{"compound": "adsorbed N₂H₄ on a fluorinated wz-ZnO (101̄0) surface carrying 11.9 F atoms per nm²", "system": "molecular adsorbate, areal density 0.75 nm⁻²", "method": "r2SCAN+rVV10", "remark": "the surface is metastable, as it has a lower form; a bond of the surface opens", "shortest N_ads–Zn_surf bond distance [Å]": 2.03, "shortest N-H···F hydrogen bond length, from adsorbate H to acceptor F [Å]": 1.91, "largest adsorption-induced change in N-H bond length [Å]": 0.011, "largest adsorption-induced change in N-N bond length [Å]": 0.009}